Q: What does r²SCAN give for interstitial cobalt (Co_i) diffusion in gallium(III) phosphide (F-43m) (zinc-blende, neutral charge state, unpaired electrons: 1) (remark: The search reached its limit of time before it had tried every likely hop, so a lower path is likelier than usual)?
A: The migration barrier for 3D diffusion is 0.33 eV.

Task: estimate the RPA+ on r2SCAN's orbitals result for La migration by the interstitial mechanism in ZnS (zinc-blende, charge +3) (remark: this method missed its lab check).
Answer: activation energy for 3D migration 0.96 eV

Task: estimate the HSE result for interstitial helium (He_i) diffusion in magnesia (rock-salt, neutral charge state) (remark: this method missed its lab check).
Answer: activation energy for 3D migration 0.75 eV

Task: estimate the RPA+ on r2SCAN's orbitals result for interstitial hydrogen (H_i) diffusion in carborundum (3C, 1+ charge state) (remark: this method missed its lab check).
Answer: activation energy for 3D migration 0.60 eV

Task: estimate the HSE06 on a learned potential's paths result for vacancy-mediated magnesium self-diffusion in Sr2MgS3 (Pnma) (ion charge: 2, path: the easiest).
Answer: E_mig 1.78 eV

Task: estimate the r²SCAN result for interstitial carbon (C_i) diffusion in hafnium dioxide (monoclinic, 4+ charge state) (remark: this method missed its lab check).
Answer: ΔE_m ([0 0 1] direction) 0.69 eV

Q: What does HSE06 on a learned potential's paths give for vacancy-mediated magnesium self-diffusion in Mg6PdO8 (Fm-3m) (ion charge: 2, path: the easiest)?
A: The E_mig is 0.87 eV.

Task: estimate the r²SCAN result for vacancy-mediated tin self-diffusion in stannic oxide (rutile, 4- charge state) (remark: In 72 sites r2SCAN's value is 2.70 eV, so it may not be converged with the cell's size; not checked against measurements).
Answer: single-hop diffusion barrier at the shortest hop distance of 3.20 Å 2.44 eV

Q: What does r²SCAN give for interstitial silicon (Si_i) diffusion in gallium(III) arsenide (F-43m) (zinc-blende, 2+ charge state)?
A: The migration barrier for 3D diffusion is 1.01 eV.

Task: estimate the HSE result for interstitial hydrogen (H_i) diffusion in stannous oxide (tetragonal, 1+ charge state) (remark: this method missed its lab check).
Answer: activation energy for migration in the (0 0 1) plane 0.43 eV

Q: What does r²SCAN give for C migration by the interstitial mechanism in InP (F-43m) (zinc-blende, charge +2)?
A: The migration barrier for 3D diffusion is 1.17 eV.

Task: estimate the r²SCAN result for vacancy-mediated yttrium self-diffusion in yttrium oxide fluoride (rhombohedral, 3- charge state) (remark: not checked against measurements).
Answer: single-hop diffusion barrier at the shortest hop distance of 3.58 Å 3.31 eV

Q: What does HSE give for interstitial silver (Ag_i) diffusion in ordered Hf0.5Zr0.5O2 (Pc) (ordered ferroelectric, 2+ charge state, unpaired electrons: 1)?
A: The barrier to migration in the [1 0 0] direction is 1.47 eV.

Q: What does r²SCAN give for vacancy-mediated scandium self-diffusion in scandium(III) oxide (bixbyite, 3- charge state) (remark: not checked against measurements)?
A: The single-hop diffusion barrier at the shortest hop distance of 3.24 Å is 2.76 eV.

Task: estimate the r²SCAN result for vacancy-mediated oxygen self-diffusion in zinc(II) oxide (wurtzite, 2+ charge state) (remark: not checked against measurements).
Answer: E_mig for one 3.24 Å hop (second-shortest jump length) 1.25 eV

Q: What does HSE06 on a learned potential's paths give for vacancy-mediated oxygen self-diffusion in baddeleyite-type tantalum oxide nitride (ion charge: -2, path: the easiest)?
A: The E_mig is 1.14 eV.

Task: estimate the r²SCAN result for interstitial carbon (C_i) diffusion in ordered In0.5Ga0.5As (ordered zinc-blende, neutral charge state, unpaired electrons: 2) (remark: The search reached its limit of time before it had tried every likely hop, so a lower path is likelier than usual; In r2SCAN, with 0 unpaired electrons, a form that isn't compact lies up to 0.2 eV below the one that the barrier counts from; In r2SCAN, at the highest saddle, a mostly filled level lies 0.22 eV above the host's conduction edge, so with that method's gap the defect may not hold this charge there; In HSE06 the form with 0 unpaired electrons is 0.08 eV lower, and its own barrier is 0.68 eV).
Answer: activation energy for migration in the (0 0 1) plane 0.67 eV

Task: estimate the r²SCAN result for interstitial sulfur (S_i) diffusion in lanthanum(III) oxide (P-3m1) (hexagonal, 2- charge state) (remark: In r2SCAN a form with the displaced host atom further from the guest, or the host further rearranged, lies up to 1.2 eV below the lowest compact form; The lowest form's or the saddle's largest moves, in the smaller cell and then in HSE06, add up to over 0.8 Å, so HSE06's value is less sure).
Answer: (0 0 1) in-plane migration barrier 1.03 eV

Task: estimate the r2SCAN on a learned potential's paths result for interstitial nickel (Ni_i) diffusion in Zr2Ni12P7 (P-6) (path: the easiest).
Answer: E_mig 2.64 eV

Task: estimate the r2SCAN on a learned potential's paths result for vacancy-mediated molybdenum self-diffusion in body-centered cubic molybdenum (path: the easiest).
Answer: E_mig 1.38 eV

Task: estimate the HSE result for interstitial chromium (Cr_i) diffusion in ordered Si0.5Ge0.5 (F-43m) (ordered zinc-blende, 1+ charge state, unpaired electrons: 5).
Answer: migration barrier for 3D diffusion 0.65 eV

Task: estimate the HSE result for vacancy-mediated chlorine diffusion on the oxygen sublattice in titania (anatase, 3+ charge state) (remark: The r2SCAN search in 96 sites also met a path whose top is at only about 1.5 eV; this method missed its lab check).
Answer: activation energy for 3D migration 1.86 eV

Q: What does RPA+ on r2SCAN's orbitals give for Co migration by the interstitial mechanism in Y3Al5O12 (garnet, charge 0, unpaired electrons: 1) (remark: this method missed its lab check)?
A: The activation energy for 3D migration is 0.36 eV.

Q: What does RPA+ on HSE06's orbitals give for Mg migration by the interstitial mechanism in C (diamond-cubic, charge +2)?
A: The activation energy for 3D migration is 2.14 eV.